First-principles data

| Formula | Symmetry | System | Functional | Remark | Result |
|---|---|---|---|---|---|
| alpha-aluminium oxide | - | v<sub>O</sub>-v<sub>Al</sub> | HSE06 | the host may rearrange around v_Al–v_O(+2); another spin is within 0.1 eV | spin magnetic moment in the +2 charge state 1 μ_B |
| zinc-blende SiGe | F-43m | B on Si's site next to P on Ge's site, an ordered alloy | HSE06 | B_Si–P_Ge(0) can rearrange into a lower defect | spin magnetic moment in the 0 charge state 0 μ_B |
| 4H-silicon carbide | No. 186 | Si<sub>C</sub>-Ga<sub>Si</sub> | HSE06 | Ga_Si–Si_C(+1) can rearrange into a lower defect; Ga_Si–Si_C can rearrange into a lower defect | spin magnetic moment in the +1 charge state 0 μ_B |
| 2H-aluminum nitride | - | Si<sub>Al</sub>-Ca<sub>Al</sub> | HSE06 | - | spin magnetic moment in the +1 charge state 1 μ_B; spin magnetic moment in the 0 charge state 0 μ_B |
| baddeleyite (zirconium oxide) | - | Al<sub>Zr</sub> | HSE06 | the host may rearrange around Al_Zr(+1) | spin magnetic moment in the +1 charge state 2 μ_B |
| 2H-MoS2 | P63/mmc | P on S's site next to Re on Mo's site | HSE06 | - | spin magnetic moment in the 0 charge state 0 μ_B |
| monoclinic hafnium dioxide | - | v<sub>O</sub>-v<sub>Hf</sub> | HSE06 | the host may rearrange around v_Hf–v_O(+2); a lower state of v_Hf–v_O(+2) may be missing | spin magnetic moment in the +2 charge state 2 μ_B |
| zinc-blende boron nitride | - | S<sub>N</sub> | HSE06 | - | spin magnetic moment in the +1 charge state 0 μ_B |